First-principles data

crystal & space group & functional & formation energy per atom [eV/atom] \\
\hline
IrPdCuS4 & Imma & r2SCAN & -0.4 \\
PuYBa2S6 & P2_1/c & r2SCAN+rVV10 & -2.1 \\
Cd11Ba & I4_1/amd & r2SCAN & -0.2 \\
GaHg2LiS4 & I-42m & r2SCAN & -0.7 \\
ZnPtPdFe & I-4m2 & r2SCAN & -0.4 \\
Zn2LiNaF6 & C2/c & r2SCAN & -2.7 \\
AlRuFeMn & F-43m & r2SCAN & -0.3 \\
MnOHF & R3m & r2SCAN+U+rVV10 & -2.0 \\
K3AgNp2O9 & P-3m1 & r2SCAN & -2.3 \\
Al2Ni3Y & P6/mmm & r2SCAN & -0.6 \\
C6H3N5 & P21/c & r2SCAN+rVV10 & 0.2 \\
LiTlPdF6 & P42nm & r2SCAN & -2.1 \\
Ta3V3Rh2 & R32 & r2SCAN & -0.3 \\
La4Sr2As3N2 & I4/mmm & r2SCAN+rVV10 & -1.5 \\
Al8Fe4La & I4/mmm & r2SCAN & -0.3 \\
C14H12F2N4S2 & P-1 & r2SCAN+rVV10 & -0.1 \\
V3Cu & Cmmm & r2SCAN & 0.0 \\
C11H8F7N2O3PS & Pc & r2SCAN+rVV10 & -0.8 \\
Zr3LiNa3Se8 & R-3m & r2SCAN & -1.5 \\
SrZrN2 & I41/amd & r2SCAN & -1.4 \\
MnCaAs2 & Fmm2 & r2SCAN & -0.9 \\
Pb2LiK3O6 & C2/m & r2SCAN & -1.5 \\
UCdRbBr6 & P-31c & r2SCAN+U & -1.6 \\
VSnKSe4 & Pm & r2SCAN+rVV10 & -0.9 \\
Co5NiTe8 & F-43m & r2SCAN & -0.1 \\
PtAsBr & P42/mmc & r2SCAN+rVV10 & -0.4 \\
In2La5Se2 & Cmce & r2SCAN+rVV10 & -1.2 \\
Al4TaSc & F-43m & r2SCAN & -0.4 \\
Au2SrGe2 & P4/nmm & r2SCAN & -0.5 \\
Ga4InMg3 & Pmma & r2SCAN & -0.1 \\
Au2ScYSi2 & P3m1 & r2SCAN & -0.8 \\
CuSb2 & Pnnm & r2SCAN & 0.1 \\